Simulation summary

MoPt [P6̄m2], on the lattice of MoRu | PBEsol | lowest zone-center optical phonon frequency (negative if imaginary): 164.2 cm-1 | basal-plane ρ_e-ph at 300 K: 7.627 μΩ-cm | phonon contribution to the c-axis resistivity at 300 K: 9.841 μΩ-cm | electron-phonon coupling parameter: 0.477 | mean free path of electrons at 300 K: 8.983 nm
Pt3RhCu2Al6 [I4mm], +1% biaxial strain in the (001) plane | PET-OMat-S (machine-learned potential) | lowest zone-center optical phonon frequency (negative if imaginary): 31.60 cm-1
Ni₅Al [Cmmm], -4.5% uniaxial strain along [001], other dimensions held | r2SCAN | lowest zone-center optical phonon frequency (negative if imaginary): 186.9 cm-1
RbLiMoO4 [I-4] | r²SCAN+D3(BJ)-ATM | lowest zone-center optical phonon frequency (negative if imaginary): 80.07 cm-1 | average electronic part of the relative permittivity: 2.561 | isotropically averaged refractive index n(λ → ∞): 1.600 | linear birefringence (e-ray index minus o-ray index): 0.011